* ZnCdTe2 (space group P-4m2, tetragonal), neutral cadmium monovacancy, 32 atoms per supercell: PBEsol average outward displacement of the defect's nearest neighbors -0.287 Å, greatest distance moved by any host atom 0.297 Å
* Hf, film, in (11-20) orientation,, approximately 10 Å thick, with Nb on the outermost Hf sites: PBE nearest-neighbor distance averaged over all atoms 2.882 Å, thickness between the outermost atoms 7.222 Å, d_NN between a substituted site and the rest of the film 2.821 Å
* HfZrTi2O8 (space group Imm2), Sb substituting for Ti (site 1 of 2), 1 in 6: PBEsol (remark: doubtful: it includes the strain energy of another functional's geometry) energy of substitution 6.66 eV
* Bi2Ag2K3Cs (space group Pm, monoclinic): r2SCAN (remark: doubtful: it includes the strain energy of another functional's geometry) formation energy per atom -0.41 eV atom⁻¹
* BiSbSeTe2 (space group R3m, rhombohedral), 2D form, number of layers: 2: HSE06 calculated smallest direct gap 0.699 eV
* Zr3MoC4 (space group R-3m): TPSS (remark: doubtful: it includes the strain energy of another functional's geometry) formation energy per atom -0.78 eV atom⁻¹
* SnHfTeSSe2, 2D form: PBEsol (remark: doubtful) work function 5.61 eV
* SrBa3S4 (space group Pm-3m, cubic), neutral strontium monovacancy, 32 atoms per supercell: HSE06 calculated widest DOS gap near the Fermi level E_F 3.031 eV, net spin magnetization integrated over the cell 2 Bohr magnetons, largest local spin magnetic moment μ_spin 0.104 Bohr magnetons
* AlScN2 (space group C2/m, monoclinic), aluminum-site lead (site 2 of 2), 1 out of 6: SCAN (remark: doubtful: it includes the strain energy of another functional's geometry) energy of substitution 6.81 eV
* SnHfSSe3 (space group P3m1, trigonal), selenium-site antimony (site 1 of 3), 1 out of 12: HSE06 calculated E_LUMO − E_HOMO 0.000 eV
* Zn2CuAg (110) (space group P4/mmm, tetragonal), 4.3 Å slab: WC surface energy per unit area 1.50 J m-2
* Zr3Si (space group P42/n), (100) surface, 10.9 Å film: r²SCAN+D3(BJ) calculated band gap 0.00 eV; vs experiment: bulk Zr3Si (Ti3P type, P42/n): band gap = 0 eV (a metal, no gap)
* Ge3Si5 (space group Pmm2, orthorhombic), germanium-site tin (site 1 of 3), 1 out of 12: PBEsol (remark: doubtful) energy of substitution 0.42 eV
* Hf3Se2S3Te, 2D form: PBE ionization potential 5.65 eV
* SiGe (space group P3m1), neutral Ge vacancy (site 2 of 4), 32-atom cell, Ge-rich: MACE-MPA-0 (machine-learned potential) E_form 2.49 eV
* Zr3C2N (10-10) (space group P-31m, trigonal), 14.6 Å slab: PBE (remark: doubtful: it includes the strain energy of another functional's geometry) surface energy per unit area 2.83 J m-2